r²SCAN gives AlZnIr2Fe2Ti2 (P-4m2) a number of electrons in occupied 3d states per Ti atom of 2.9, a Ti 3d-band center vs. EF (occupied states) of -2.47 eV, a number of electrons in occupied 3d states per Fe atom of 6.9, a Fe 3d-band center vs. EF (occupied states) of -1.73 eV, a number of electrons in occupied 5d states per Ir atom of 8.1 and an Ir 5d-band center vs. EF (occupied states) of -3.38 eV.
r²SCAN+rVV10 predicts that C9H7NO4Zn (C2/c) has an elastic constant C44 of 11.0 GPa, an elastic constant C55 of 7.3 GPa, an elastic constant C66 of 32.9 GPa, an elastic constant C15 of 6.0 GPa, an elastic constant C25 of -6.2 GPa and an elastic constant C35 of -3.1 GPa.
r²SCAN predicts that In2ZnSr3Ba3 (P-62m) has a magnetic moment per atom of 0.20 μB/atom.
r²SCAN+rVV10 shifted to the HSE06 gap gives Ag2LiNaI4 (I-4) an index of refraction at 589 nm for light polarized perpendicular to the c-axis of 1.98 and a refractive index at 589 nm for light polarized along c of 1.99.
r²SCAN+rVV10 gives yellow-phase SnRbI3 (Pnma) an elastic constant C11 of 19.4 GPa, an elastic constant C12 of 14.1 GPa, an elastic constant C13 of 13.4 GPa, an elastic constant C22 of 27.5 GPa, an elastic constant C23 of 12.0 GPa and an elastic constant C33 of 28.9 GPa.
r²SCAN + spin-orbit coupling predicts that C11H20N2O2 (Pc) has a SOC-induced valence-band spin splitting of 0.00 meV and a spin splitting of the conduction band of 0.00 meV.
r²SCAN gives ZnCuZr4 (I422) a Zr 4d projected DOS at the Fermi level (states/eV per Zr atom) of 1.39, a Cu 3d projected DOS at the Fermi level (states/eV per Cu atom) of 0.18 and a Zn 3d projected DOS at the Fermi level (states/eV per Zn atom) of 0.027.
r²SCAN+rVV10 gives Sn2GaInS5 (Cmc2_1) a mean In Bader volume of 15.1 Å³, a mean Ga Bader volume of 12.1 Å³, a mean Sn Bader volume of 23.2 Å³ and a mean S Bader volume of 26.4 Å³.